Computed values

[r2SCAN+rVV10] Rb2Nb3Cl9 (C2/m): mean phonon frequency (Rb) = 73 cm-1, mean phonon frequency (Nb) = 214 cm-1, mean phonon frequency (Cl) = 194 cm-1
[r2SCAN] AgAuSe4 (P2/c): mean phonon frequency (Ag) = 72 cm-1, mean phonon frequency (Au) = 106 cm-1, mean phonon frequency (Se) = 148 cm-1